compound & space group & system & measured & method & remark & result \\
\hline
Pb$_{16}$AuZr$_{15}$O$_{48}$ & #1 & - & - & DFT (r2SCAN) & - & B$_{0}$ 93 GPa \\
Cs$_{2}$SnBi$_{2}$ & #72 & - & - & r²SCAN+rVV10 & - & net magnetization 0.0 μ_B/atom \\
SrLa$_{2}$O$_{4}$ & #227 & - & - & HSE06 (on a learned potential's structures, which DFT didn't relax again where its forces were small, with any size correction from that potential's own relaxations, and in HSE06's lattice) & - & E$_{m}$ (Cu_i, lowest-barrier path, HSE06) 0.38 eV \\
La3O3(PO4) & C2/m & - & - & hybrid DFT (HSE06) & - & calculated energy band gap 5.6 eV \\
K$_{4}$Zr$_{5}$O$_{12}$ & #164 & - & - & an optimally tuned hybrid with spin-orbit coupling & - & calculated energy band gap 5.5 eV \\
V$_{3}$AsN & #63 & - & - & DFT-PBEsol & - & B$_{0}$ 216 GPa \\
Nb3Ag2 & I4/mmm & (001) surface & - & DFT (r2SCAN) & - & H adsorption energy (r2SCAN) -0.44 eV; Cl adsorption energy (r2SCAN) -1.69 eV; r2SCAN-calculated ΔΔE_ads(H − Cl) 1.25 eV \\
Cu$_{2}$BeGeTe$_{4}$ & #121 & - & - & DFT (r2SCAN) & - & net magnetization 0.0 μ_B/atom \\
MgHfBr$_{6}$(2-1-16) & #163 & - & - & r²SCAN+rVV10 & - & surface energy 0.2 J/m^2 \\
Pu$_{5}$Ru$_{2}$Pt & #140 & - & - & DFT (r2SCAN) & - & formation energy from the elements -0.5 eV atom⁻¹ \\
HgNO$_{2}$ & #14 & temperature: 300, doping: 20 & - & r²SCAN with spin-orbit coupling & - & electron conductivity effective mass m*$_{c}$ (n = 10²⁰ cm⁻³, T = 300 K) 2.39 mₑ; n-type PF_max (300 K, τ = 10 fs) 10.3 μW/(cm K²); maximum n-type power factor along the best axis at 300 K (τ = 10 fs) 19.3 μW/(cm K²); conductivity effective mass at a hole concentration of 10²⁰ cm⁻³ and 300 K 1.27 mₑ; power factor S²σ at optimal hole doping at 300 K for a relaxation time of 10 fs 7.4 μW/(cm K²); best-axis power factor S²σ at optimal hole doping at 300 K for a relaxation time of 10 fs 14.2 μW/(cm K²) \\
YZr$_{4}$N$_{6}$ & #12 & - & - & r²SCAN+rVV10 & - & volume per atom 13 A^3/atom \\
BiSc$_{2}$O$_{2}$(102) & #139 & - & - & DFT (r2SCAN) & - & work function φ 3.6 eV \\
BiAsTe$_{3}$ & #160 & - & - & r²SCAN+rVV10 & - & volumetric mass density 7.00 g/cc; energy relative to competing phases 29 meV atom⁻¹; cohesive energy of the solid 2.71 eV atom⁻¹ \\
ordered Mg$_{0.75}$Zn$_{0.25}$S & #215 & - & - & hybrid DFT (HSE06) & - & volume per atom 22 A^3/atom \\
Y$_{2}$Nb$_{2}$C$_{3}$(20-1) & #12 & - & - & DFT (r2SCAN) & - & work function φ 2.8 eV \\
NdMnO$_{4}$ & #14 & - & - & hybrid DFT (HSE06) & 4f levels left out & calculated direct band gap 2.98 eV \\
HfPtSi & #62 & - & - & DFT (LDA) & - & volumetric mass density 14.39 g/cc; energy relative to competing phases -103 meV atom⁻¹; DOS at E$_{F}$ 0.09 per eV per atom \\
AgSbSe3 & Pnma & - & - & r²SCANh & - & volumetric mass density 5.78 g/cc; energy relative to competing phases 80 meV atom⁻¹ \\
Sn$_{2}$As$_{2}$Te$_{5}$ & #164 & - & - & r²SCAN+rVV10 & - & volume per atom 29 A^3/atom \\
CaB4 & P4/mbm & (201) surface & - & DFT (r2SCAN) & - & surface energy 1.8 J/m^2 \\
Ag2 Cu1 O4 Sb1 & P1, #1 & (011)-oriented surface & - & DFT (r2SCAN) & - & surface energy 0.5 J/m^2 \\
TiS$_{3}$ & #11 & - & band gap = 1.3 eV & G0W0 from r²SCAN & - & calculated E$_{g}$^QP (G₀W₀) 1.11 eV \\
ordered GeSe$_{0.25}$S$_{0.75}$ & #2 & - & - & hybrid DFT (HSE06) & - & calculated direct band gap 1.63 eV; calculated band gap including spin-orbit coupling 1.63 eV \\